crystal, space group, method, bulk modulus [GPa], measured
C16H20Cl2CuN8O6, P-1, r2SCAN+rVV10, 19, -
C8H9F2N3O4, "P21, #4", r2SCAN+rVV10, 18, -
V3Ga2N, "P4132, #213", DFT (r2SCAN), 215, -
NiAsO3, "P1, #1", r2SCAN+U, 100, -
Ta5CrFe4, "P4/mmm, #123", DFT (r2SCAN), 214, -
KYW2O8, C2/c, DFT (r2SCAN), 103, -
Ta4CoNi, "I422, #97", DFT (r2SCAN), 235, -
NbGaAl2, "I-4m2, #119", DFT (r2SCAN), 137, -
Be3Fe4Si3O12Se, P2, r2SCAN+U, 127, -
gamma-YH3, "P-3c1, #165", DFT (r2SCAN), 82, "bulk modulus = 71.9 GPa (hexagonal (hcp metal sublattice), pressure derivative 5.0, equation of state fit)"
ordered Sn0.75Ge0.25Te, "P4/mmm, #123", r2SCAN+rVV10, 48, -
Zr10RhSb5, I422, DFT (r2SCAN), 123, -
Sr(OH)Cl·4H2O, P-1, r2SCAN+rVV10, 36, -
BaSrMnS3, Pnma, r2SCAN+rVV10, 51, -
Fe7Al4Ge6, "Im-3m, #229", DFT (r2SCAN), 137, -
Cu2ZrSe3, C2/m, DFT (r2SCAN), 52, -
La2Pt3P, "Fmmm, #69", DFT (r2SCAN), 120, -
Zr9S2, "I41/amd, #141", DFT (r2SCAN), 111, -
Mg8IrSn2, "Immm, #71", DFT (r2SCAN), 53, -
La2ScAl, "P21/m, #11", DFT (r2SCAN), 42, -
Ag2NiGeS4, "P1, #1", DFT (r2SCAN), 65, -
ZnRh2Se4, Fd-3m, DFT (r2SCAN), 95, -
La2MgMnO6, "C2/m, #12", r2SCAN+U, 166, -
Mn3Nb(PO4)4, "P1, #1", r2SCAN+U, 44, -
Ba2Al2S5, C2/c, r2SCAN+rVV10, 40, -
Sc5Au4Al, "P4/mmm, #123", DFT (r2SCAN), 107, -
Ag3NbO4, "C2/c, #15", DFT (r2SCAN), 59, -
monazite-type LaAsO4, -, DFT (r2SCAN), 106, -
RbNaO, "P4/nmm, #129", DFT (r2SCAN), 40, -
Ta2BS, "P63/mmc, #194", DFT (r2SCAN), 201, -
LaNi4Ga, "Cmmm, #65", DFT (r2SCAN), 139, -
NbV3O8, "Cm, #8", r2SCAN+U, 166, -